{"formula": "HfOs", "sg": "Pm-3m", "xc": "a learned potential, quasi-harmonic to first order, on a structure that the potential relaxed and DFT didn't", "axial thermal expansivity (1/c)(dc/dT) at 300 K from an ML potential [10⁻⁶/K]": 5.3}
{"formula": "indium manganite (MnInO₃)", "sg": "P6₃cm", "xc": "a learned potential, quasi-harmonic to first order, on a structure that the potential relaxed and DFT didn't", "axial thermal expansivity (1/c)(dc/dT) at 300 K from an ML potential [10⁻⁶/K]": 9.1}
{"formula": "ReOs6", "sg": "Pnma", "xc": "a learned potential, quasi-harmonic to first order, on a structure that the potential relaxed and DFT didn't", "axial thermal expansivity (1/c)(dc/dT) at 300 K from an ML potential [10⁻⁶/K]": 3.8}
{"formula": "Pb₆Mg₂Ge₁₁O₃₀", "sg": "P3", "xc": "a learned potential, quasi-harmonic to first order, on a structure that the potential relaxed and DFT didn't", "axial thermal expansivity (1/c)(dc/dT) at 300 K from an ML potential [10⁻⁶/K]": 6.9}
{"formula": "rock-salt BaSe", "sg": "Fm-3m", "xc": "a learned potential, quasi-harmonic to first order, on a structure that the potential relaxed and DFT didn't", "axial thermal expansivity (1/c)(dc/dT) at 300 K from an ML potential [10⁻⁶/K]": 12.1}
{"formula": "niobium aluminum boride Nb₅Al₃B", "sg": "P6₃/mcm", "xc": "PET-OMAD, quasi-harmonic to first order, on a structure that the potential relaxed and DFT didn't", "axial thermal expansivity (1/c)(dc/dT) at 300 K from an ML potential [10⁻⁶/K]": 8.1}